Computed values

O on Ru–Pd–Ru(0001) under +5% strain / the mean of r²SCAN and BEEF-vdW / adsorption energy of atomic oxygen at 1/4 monolayer coverage -3.60 eV / ν_⊥(O) at 1/4 ML 400 cm⁻¹ / energy of interchanging the first and second layers of the O-covered surface -0.009 eV/atom
the insertion of Al(CH3) into H3C-SiH2Cl / CCSD(T) at the basis limit / ΔE‡ for insertion 110.82 kJ mol⁻¹ / product energy relative to separated reactants -98.28 kJ mol⁻¹ / attacker singlet/triplet gap 205.22 kJ mol⁻¹
O adsorbed on monolayer Ta on W/Mo(110) under +2% strain / the mean of r²SCAN and BEEF-vdW / adsorption energy of atomic oxygen at 1/4 monolayer coverage -4.92 eV / change in work function at a coverage of 1/4 monolayer -0.14 eV / energy of interchanging the first and second layers of the O-covered surface 0.39 eV/atom
(10-11) GB in Ru with C inserted in interstice 1 / LDA (SIESTA, unrelaxed, minimal basis) / GB resistance-area product (RA) 0.4916 fΩ m²